First-principles data

Calculations on the aqueous SiF3-OPO(OH)2 + H3O⁺ reaction (acid hydrolysis of the Si–O bond, cluster model of phosphosilicate glass) (with 3 extra explicit water molecules and 1 M etchant, via an associative route) with ωB97M-V/C-PCM//B3LYP-D4 (remark: this method missed its lab check; the change with temperature is unreliable; probably too high, as the hydronium must stay beside the bond) yield a lg(k/s⁻¹) per bond from Eyring theory at 80 °C and c(etchant) = 1 mol/L of 5.4 and a lg(k/s⁻¹) per bond from Eyring theory at 160 °C and c(etchant) = 1 mol/L of 4.7.
With ωB97M-V/SMD//B3LYP-D4, we obtain for Si–Ge oxidation by H2SO5(aq) in SiGe modeled as the Si(GeH3)(OH)2-GeH3 cluster (3 additional explicit water molecules, 1 M preassociated etchant, single-step oxidation) (remark: this method missed its lab check; a structure keeps a stray imaginary mode; ωB97M-V's barriers for Ge and SiGe are far above those from measured etch rates) a gas-phase electronic term ΔE‡_gas of the Gibbs energy of activation at 25 °C of 20.7 kJ mol⁻¹, an implicit solvation contribution to the free energy barrier at 25 °C of 23.1 kJ mol⁻¹, a zero-point energy contribution to the Gibbs free energy of activation at 25 °C of -1.2 kJ mol⁻¹, a thermal correction to ΔH‡ at 25 °C (ZPE not included) of 0.4 kJ mol⁻¹ and an entropic barrier −TΔS‡ at 25 °C of 54.6 kJ mol⁻¹.
With HSE06-D3//r2SCAN+rVV10, we obtain for acetic acid adsorbed on fluorinated rutile TiO2(110), with 5.2 terminal F and 5.2 bridging F per nm² (coverage 0.87 × 10¹⁴ cm⁻², molecular state) (remark: not checked against measurements; depends on the slab's thickness; the surface is metastable, as it has a lower form) an adsorption energy, defined as E(adsorbate/surface) − E(surface) − E(free adsorbate) of -0.48 eV.
With ωB97M-V//ωB97X-D3(BJ), we obtain for the gas-phase electron-impact dissociative ionization Si2H5(NiPr2) + e⁻ → SiH3⁺ + SiH2(NiPr2) + 2e⁻ (parent molecule: (diisopropylamino)disilane) (remark: not checked against measurements) a reaction threshold energy from thermochemistry at 0 K of 11.15 eV.
With r2SCAN+rVV10//rev-vdW-DF2, we obtain for *HCHO → *HCO + *H on the Al/Rh-terminated RhAl(110) facet (remark: not checked against measurements) a reaction energy with each species adsorbed separately of -0.28 eV.
Calculations on gaseous Mo(MeCp)(CO)(NO) (name: carbonyl(methylcyclopentadienyl)(nitrosyl)molybdenum) with ωB97M-V//ωB97X-D3(BJ) yield a change in cation energy upon geometry optimization from the neutral structure of -0.22 eV and a ΔE_relax (anion, neutral geometry → anion geometry) of -0.30 eV.
Calculations on Fe on Ga's site next to interstitial H in beta-Ga2O3 (C2/m) (charge +1, at a 6-fold site of Ga, Cs symmetry, local vibrational mode: the 2nd highest of 3, a bend or wag of H across its bond to O) with RPBE at r2SCAN's lattice yield a harmonic wavenumber of 1367 cm⁻¹.
With scalar-relativistic r2SCAN, we obtain for an isolated pair of neutral V and Zn atoms (lowest electronic state found, positive if the Zn end is positive) a net electric dipole at a pair distance of 0.6 Å of -2.75 D, a net electric dipole at a pair distance of 0.7 Å of -3.57 D, a net electric dipole at a pair distance of 0.8 Å of -4.22 D, a net electric dipole at a pair distance of 0.9 Å of -4.71 D, a net electric dipole at a pair distance of 1 Å of -4.84 D and a net electric dipole at a pair distance of 1.1 Å of -1.08 D.
With r2SCAN+rVV10 in VASP, we obtain for thiophene adsorbed on fluorinated monoclinic HfO2(-111), with 18.3 F per nm² (coverage 0.76 × 10¹⁴ cm⁻², molecular state) (remark: not checked against measurements; the surface is metastable, as it has a lower form; a bond of the surface opens) an adsorption energy, defined as E(adsorbate/surface) − E(surface) − E(free adsorbate) of -0.66 eV.
Calculations on a Ta atom (in C6H20N4Ta; bonded to 4 N, and to N of the surface) of the adsorbed product of the step N-Ta(NMe2)4* + NH3 → N-Ta(NH2)(NMe2)3* + HNMe2 (earlier: Ta(NMe2)5 binds at N-H and loses NMe2 as HNMe2) on β-Si3N4(0001) with 6.0 NH2 and 6.0 NH per nm² (coverage 0.67 per nm²) with r2SCAN ΔSCF on r2SCAN+rVV10 geometries (remark: not checked against measurements; the product may have lower forms; less sure for a transition metal in a compound) yield a core-level Ta 4f7/2 binding-energy shift (relative to Ta bonded to 5 N in gaseous Ta(NMe2)5) of -0.67 eV, an initial-state part of the Ta 4f7/2 shift (relative to Ta bonded to 5 N in gaseous Ta(NMe2)5) of 0.00 eV and a final-state (screening) part of the Ta 4f7/2 shift (relative to Ta bonded to 5 N in gaseous Ta(NMe2)5) of -0.67 eV.
With r2SCAN+rVV10, we obtain for SiMe3(NEt2) adsorbed on hydroxylated monoclinic ZrO2(-111), with 4.5 bridging OH per nm² (coverage 0.75 × 10¹⁴ cm⁻², molecular state) a closest H···N hydrogen-bonding contact, surface O-H as donor of 1.74 angstrom, a largest Δr(Si–N) upon adsorption of 0.039 angstrom and a largest Δr(C–N) upon adsorption of 0.016 angstrom.
Calculations on H2O* dissociation to OH* + H* on O/Ir(111) with 9.7 O atoms/nm² (1.03 nm² surface supercell) with harmonic transition-state theory on RPBE//rev-vdW-DF2 (remark: the layer rearranges into a higher form than its reference, and a lower one may exist; the search may have missed a lower arrangement of the layer; the reactant is unbound in this method, so this means little) yield a log10(kf/s⁻¹) at 200 °C of -0.4, a log10(kf/s⁻¹) at 300 °C of 1.8 and a log10(kf/s⁻¹) at 400 °C of 3.4.
With ωB97M(2)//PBE0-D3(BJ), we obtain for the gas-phase reaction SnF4(PMe3) → SnF4 + PMe3 (remark: not checked against measurements) a bond dissociation enthalpy at 298 K of 129.2 kJ mol⁻¹.
Calculations on the reaction 6 Al(CH3CH(CH2)CH3)3(g) + Ru(tmm)(CO)3(g) → RuAl6(s) + 7 CH3CH(CH3)CH3(g) + 12 CH3C(CH2)CH3(g) + 3 CO(g) + H2(g) (tmm: trimethylenemethane) with ωB97M(2) with measured sublimation enthalpies and rev-vdW-DF2's formation energy of the solid (remark: the same calculation in ωB97M-V missed its lab check) yield a reaction enthalpy ΔH at T = 298 K of 1.87 eV.
With HSE06 + Boltzmann transport with a constant mean free path, we obtain for the Lu-Cu-Sn compound LuCuSn (P6_3mc, #186) (r2SCAN-optimized geometry) (remark: not checked against measurements) a transverse orbital magnetoresistance Δρ/ρ at Bλ = 100 T nm (averaged over three axes) of 0.97 %, a transverse orbital magnetoresistance Δρ/ρ at Bλ = 1000 T nm (averaged over three axes) of 65 %, a relative resistivity change from orbital motion in a longitudinal magnetic field, averaged over three axes at Bℓ = 100 T nm of 0.15 % and a relative resistivity change from orbital motion in a longitudinal magnetic field, averaged over three axes at Bℓ = 1000 T nm of 5.3 %.
Calculations on the reaction C6H6N* + H* → aniline at a full inhibitor layer of aniline (bound by aniline + OH* → C6H6N* + H2O; 3.6 per nm²) on wurtzite-structure (B4) CoO(0001) with 5.7 bridging OH per nm², standing in for the native oxide of cobalt (1.40 nm² surface unit cell) with rev-vdW-DF2//r2SCAN+rVV10 (remark: r2SCAN+rVV10 missed its lab check on layers' densities and losses; other bonds change too; this method nearly closes the oxide's gap) yield a ΔE_rxn to the separated products of 1.27 eV and a desorption energy of the gaseous by-product of 0.94 eV.
With ωB97M-V//r2SCAN+rVV10, we obtain for the reaction H2(g) + Cl* → H* + HCl(g) (exchange with a surface group; the two bonds swap partners) at a surface Si atom on otherwise H-covered 4H-SiC(0001) (a neighbouring Si bears H, 0.98 nm² cell) (remark: not checked against measurements) a barrier height referenced to the adsorbed state of 2.82 eV, a ΔETS with reactants at infinite separation as reference of 2.77 eV and a reverse activation barrier measured from the adsorbed final state of 1.89 eV.
Calculations on CH2NH2* dissociation to CH2* + NH2* on TaSi2(10-12)-Si with optB88-vdW//rev-vdW-DF2 (remark: the same calculation in rev-vdW-DF2 missed its lab check) yield a forward barrier Ea,fwd, referenced to the adsorbed reactant of 1.29 eV.
With r2SCAN+rVV10, we obtain for wurtzite-structure Al0.75Sc0.25N containing 4.17 at.% magnesium and 4.17 at.% hafnium relative to total cations (fully relaxed Al32Sc12Hf2Mg2N48 supercell, one special quasi-random structure) (remark: this method missed its lab check) an ordinary component of the high-frequency dielectric tensor, E ⊥ c of 4.92 and a high-frequency dielectric constant parallel to the c axis of 5.16.
With rev-vdW-DF2 with HSE06 band edges, we obtain for W-site Ta in 2H-WSe2 (Δμi = 0 for all elements, relative to the elemental phases) (remark: not checked against measurements) an E_form (EF at midgap) of -1.17 eV and a most stable charge state with the Fermi level at midgap of -1 e.
With RPBE//r2SCAN+rVV10, we obtain for the reaction Al* + 3 F* + 3 Ga(NMe2)3(g) → Al vacancy + Al(NMe2)3(g) + 3 GaF(NMe2)2(g) at a top Al atom (originally bonded to 4 F and 2 O) on a-AlOF (rebuilt surface, 1.39 nm² simulation cell) (remark: r2SCAN+rVV10 missed its lab check on which materials etch; one site of one small amorphous model) an energy change of the overall reaction per etched atom of 3.70 eV.
With r2SCAN+rVV10, we obtain for one Ni atom on free-standing monolayer 1H-MoS2 with one S vacancy in the upper face (remark: this method missed its lab check) a −ΔE_ads at the most stable site, relative to the free atom of 4.19 eV, a transition-state energy relative to the isolated atom, for passage through the sheet of -0.20 eV, an adsorption energy at the most stable site relative to bulk Ni, negative if more stable than the bulk of 0.66 eV, an energy change on moving one Ni atom from the bulk to the transition state for crossing the sheet of 4.65 eV, an energy at the global minimum site vs. adatom on the pristine sheet of -0.92 eV and an energy relative to an adatom on the pristine sheet at the transition state for passing through of 3.08 eV.
With HSE06 + Boltzmann transport with a constant mean free path, we obtain for the platinum thallium silicide Pt5TlSi (P4/mmm, #123) (r2SCAN-optimized geometry) (remark: the same calculation in r2SCAN missed its lab check) a 295 K Hall concentration (unsigned, from the mean Hall coefficient) of 1.44 ×10²² cm⁻³ and a μH/λ at 295 K (mean free path λ in nm) of 2.93 cm²/(V s).
With r2SCAN+rVV10, we obtain for polar orthorhombic (Pca21) Hf0.5Zr0.5O2 with Zn on 3.12% of the cation sites and compensating vacancies on 1.56% of the O sites (zero pressure, single Zr16Hf15ZnO63 SQS realization, lowest switching path found with all atoms free to move independently, 32 f.u.) a volume per cation site at the transition state of 33.53 Å^3 and a computed band gap (at the transition state) of 4.38 eV.
Calculations on wurtzite-structure GaN with 8.33% of its cation sites occupied by In ((0001) thin film under -2% biaxial strain, one quasirandom Ga44In4N48 supercell) with r²SCAN (remark: not checked against measurements) yield a cell parameter a of 3.150 angstrom and a c-axis lattice parameter of 5.281 angstrom.
Calculations on the Ba-Rh-Pb compound BaRh3Pb6 (Cmcm, #63) (DFT-r2SCAN optimised structure, c0 < a0 < b0) with HSE06 + Boltzmann transport with a constant mean free path (remark: the same calculation in r2SCAN missed its lab check; the mean Hall coefficient's sign depends on the scattering that is assumed; so anisotropic that a polycrystal's value can lie far from the mean) yield a 295 K Hall concentration (unsigned, from the mean Hall coefficient) of 1.92 ×10²² cm⁻³ and a μH/λ at 295 K (mean free path λ in nm) of 1.25 cm²/(V s).
With ωB97M-V with measured sublimation enthalpies and rev-vdW-DF2's formation energy of the solid, we obtain for the reaction Rh(C2H4)2Cp(g) + 3/2 SiH2Cl2(g) → RhSi(s) + CpH(g) + 1/2 SiCl2(g) + 2 C2H4(g) + 2 HCl(g) (remark: this method missed its lab check) a reaction enthalpy ΔH at T = 298 K of 0.31 eV.
Calculations on the gas-phase dissociative electron attachment e⁻ + Hf(OMe)4(PH3) → Hf(OMe)3(PH3) + OCH3⁻ with r2SCAN-D4//ωB97X-D3(BJ) (remark: not checked against measurements) yield a reaction threshold energy from thermochemistry at 0 K of 3.34 eV.
Calculations on the reaction Si-OH + HCl → Si-Cl + H2O of one molecule with one Si-OH bond in amorphous SiO2 with one OH group to six Si (modelled as Si36O75H6) (at one 1.62 Å bond picked as typical, with the attacked Si bonded to 4 O, and the leaving O to 1 H and 1 Si at an angle of 115° to the bond, at the transition state) with r2SCAN+rVV10 (remark: the glass is a bond-switching model; leaves out any barrier to the bond's final parting) yield a partial charge of the attacked silicon from Bader analysis of 3.23 e, an AIM charge on the departing oxygen atom of -1.43 e, a Bader charge of the chlorine from the molecule of -0.72 e and a partial charge (Bader) on the transferred H of 0.67 e.
With scalar-relativistic r2SCAN, we obtain for a two-atom system of uncharged Ru and Hg in free space (minimum-energy electronic state among those found) a highest occupied orbital eigenvalue εH at 0.4 Å of -4.01 eV, a highest occupied orbital eigenvalue εH at 0.45 Å of -3.52 eV, a highest occupied orbital eigenvalue εH at 0.5 Å of -4.72 eV, a highest occupied orbital eigenvalue εH at 0.6 Å of -5.44 eV, a highest occupied orbital eigenvalue εH at 0.7 Å of -5.17 eV and a highest occupied orbital eigenvalue εH at 0.8 Å of -4.85 eV.
Calculations on a 3-atom Mo cluster on α-cristobalite SiO2(101) at 4.9 Cl nm⁻² with r2SCAN+rVV10 (remark: this method missed its lab check; reactions weren't searched for, so a lower one may exist) yield an energy of the surface-bond-breaking configuration relative to the lowest-energy intact configuration of -4.13 eV.
With r²SCAN, we obtain for a Ga atom (bonded to 5 O; to 4 O without the defect; 3.47 Å from the defect) at an O vacancy holding one H (charge -1; as H on metal; the missing O was bonded to 1 Ga and 2 Zn; nearest metals Zn at 1.3 Å, Zn at 1.6 Å, Ga at 1.7 Å, In at 3.1 Å and Zn at 3.5 Å) in low-density amorphous structure of InGaZnO4 at 5.24 grams per cubic centimetre (remark: not checked against measurements; a learned potential made the glass; metals trap two of the electrons, and in HSE06 such forms are almost never as stable as charge +1; without the cell's charged background, about 0.2 eV higher per unit of positive charge; with the core hole its sign may differ) an initial-state Ga 1s binding energy relative to the average for gallium in the defect-free film of -0.15 eV and an initial-state chemical shift of the Ga 1s XPS binding energy from the same atom's defect-free value of -0.01 eV.